Computed values

crystal, symmetry, functional, remark, magnetic moment per atom [μ_B/atom], observed
LiBi2Th4Te3, R-3m, r2SCAN+rVV10, -, 0.00, -
Zr6Au2O, Fm-3m, r2SCAN, the magnetic order is undecided, 0.21, -
LaIrSi3, I4mm, r2SCAN, -, 0.00, -
Ba3PN, P63/mmc, r2SCAN+rVV10, -, 0.00, -
Hf3VGeBi, P4/nmm, r2SCAN+rVV10, -, 0.00, -
InAlO3, R3m, r2SCAN, -, 0.00, -
Lu5In2Te8, P2/m, r2SCAN+rVV10, -, 0.00, -
ThOsGe2, Immm, r2SCAN, -, 0.00, -
HfSi2, Fddd, r2SCAN, -, 0.00, -
LaNiGa2, Cmcm, r2SCAN, -, 0.00, -
CaPbCl6, R-3, r2SCAN+rVV10, -, 0.00, -
CeMn2Ge2, I4/mmm, r2SCAN, -, 0.00, "saturation moment per atom 0.62 μB (ThCr2Si2 type, powder, 4.2 K, at 20 kOe, Faraday method)"
AlVO4, R-3, r2SCAN+rVV10, -, 0.00, -
SnSi2O6, C2/c, r2SCAN+rVV10, -, 0.00, -
La5Tl2, I4/mmm, PBE, -, 0.00, -
MoAlSi, P3212, r2SCAN, -, 0.00, -